Relaxed structures from a DFT study of the MnP-type NiSi(010) / 7 atomic planes of N-terminated rock-salt TaN(111) / MnP-type NiSi(010) junction

They can include metastable forms and reference structures, such as a clean host or a free molecule. Learned potentials proposed many of the starting structures, and made any amorphous part.

One of the parted halves (N40Ni42Si42Ta30), relaxed in r2SCAN with the first 36 atoms held:
154
Lattice="5.5084 0 0 0 15.4037 0 0 0 45" pbc="T T F"
Si 3.19 0.103 6.5
Ni 5.377 0.978 6.5
Si 1.372 2.67 6.5
Ni 4.693 3.545 6.5
Si 3.19 5.237 6.5
Ni 5.377 6.112 6.5
Si 1.372 7.805 6.5
Ni 4.693 8.68 6.5
Si 3.19 10.372 6.5
Ni 5.377 11.247 6.5
Si 1.372 12.939 6.5
Ni 4.693 13.814 6.5
Ni 1.939 1.059 8.179
Si 4.126 1.934 8.179
Ni 2.623 3.626 8.179
Si 0.436 4.501 8.179
Ni 1.939 6.194 8.179
Si 4.126 7.069 8.179
Ni 2.623 8.761 8.179
Si 0.436 9.636 8.179
Ni 1.939 11.328 8.179
Si 4.126 12.203 8.179
Ni 2.623 13.896 8.179
Si 0.436 14.771 8.179
Si 3.19 0.103 9.857
Ni 5.377 0.978 9.857
Si 1.372 2.67 9.857
Ni 4.693 3.545 9.857
Si 3.19 5.237 9.857
Ni 5.377 6.112 9.857
Si 1.372 7.805 9.857
Ni 4.693 8.68 9.857
Si 3.19 10.372 9.857
Ni 5.377 11.247 9.857
Si 1.372 12.939 9.857
Ni 4.693 13.814 9.857
Ni 1.93 1.029 11.534
Si 4.097 1.923 11.501
Ni 2.619 3.655 11.535
Si 0.469 4.557 11.483
Ni 1.944 6.26 11.503
Si 4.128 7.135 11.526
Ni 2.635 13.837 11.521
Si 0.458 14.709 11.516
Ni 2.603 8.8 11.565
Si 0.411 9.644 11.575
Ni 1.949 11.31 11.568
Si 4.141 12.137 11.555
Si 3.255 0.004 13.114
Ni 5.362 0.912 13.112
Si 1.27 2.675 13.091
Ni 4.682 3.605 13.06
Si 3.222 5.376 13.147
Ni 5.39 6.17 13.167
Ni 4.718 13.724 13.179
Si 1.393 7.846 13.289
Ni 4.703 8.7 13.295
Si 3.151 10.363 13.339
Ni 5.352 11.223 13.298
Si 1.41 12.877 13.262
Ni 1.907 0.951 14.601
Ni 2.677 3.698 14.56
Si 4.03 1.956 14.693
Si 0.311 4.613 14.85
Ni 1.944 6.142 14.93
Ni 2.641 13.913 14.939
Si 0.442 14.674 14.854
Si 4.127 7.07 14.957
Si 4.123 12.253 15.031
Ni 2.594 8.716 15.05
Si 0.422 9.672 15.075
Ni 1.934 11.346 15.064
Si 1.331 2.621 15.882
Ni 5.296 0.978 16.145
Ni 4.756 3.401 16.391
Si 3.096 0.262 16.472
Si 2.976 4.845 16.552
Ni 5.046 5.952 16.625
Si 1.35 7.514 16.608
Ni 4.772 8.572 16.641
Si 1.399 12.99 16.622
Ni 4.746 13.995 16.617
Si 3.131 10.239 16.696
Ni 5.272 11.327 16.652
N 2.378 0.704 18.103
N 2.321 4.409 18.183
N 2.039 7.269 18.246
Ta 1.376 2.562 18.341
N 4.931 2.574 18.328
N 2.087 13.21 18.273
N 2.442 10.228 18.354
N 5.049 14.789 18.447
N 5.087 5.633 18.552
N 5.06 8.729 18.569
N 5.049 11.71 18.579
Ta 3.943 7.173 18.939
Ta 3.964 13.29 19.117
Ta 4.073 1.107 19.533
Ta 1.331 11.58 19.516
Ta 1.326 14.855 19.483
Ta 4.083 3.974 19.569
Ta 1.309 5.656 19.574
Ta 1.35 8.834 19.58
Ta 4.121 10.213 19.726
N 2.531 2.538 20.079
N 3.211 5.729 20.608
N 3.233 8.449 20.639
N 3.167 14.748 20.608
N 0.359 0.905 20.749
N 3.149 11.922 20.685
N 0.388 4.136 20.779
N 0.507 13.307 20.821
N 0.562 7.167 20.891
N 0.41 10.291 20.996
Ta 2.36 1.109 21.753
Ta 2.358 3.949 21.775
Ta 4.938 2.533 21.851
Ta 2.408 10.157 21.944
Ta 4.846 5.673 21.999
Ta 4.954 8.647 21.977
Ta 4.835 14.756 21.976
Ta 2.453 7.118 22.098
Ta 4.875 11.873 22.056
Ta 2.332 13.297 22.101
N 1.363 2.531 23.142
N 4.117 1.04 23.209
N 4.133 3.992 23.232
N 1.361 5.545 23.192
N 1.375 14.946 23.169
N 1.365 8.671 23.297
N 4.188 10.17 23.344
N 1.363 11.746 23.303
N 4.27 7.303 23.412
N 4.687 13.324 23.549
Ta 3.352 5.638 24.391
Ta 3.268 11.928 24.444
Ta 3.285 14.763 24.376
Ta 0.646 0.956 24.62
Ta 0.651 4.097 24.628
Ta 3.387 2.527 24.684
Ta 0.61 10.292 24.732
Ta 0.564 7.177 24.751
Ta 3.348 8.714 24.82
Ta 0.49 13.324 25.108
N 5.162 2.542 25.447
N 5.139 5.567 25.447
N 2.36 1.031 25.45
N 2.371 4.034 25.461
N 2.355 7.146 25.52
N 2.359 10.242 25.538
N 5.15 8.696 25.628
N 5.098 11.703 25.647
N 2.398 13.359 25.568
N 5.116 14.984 25.562
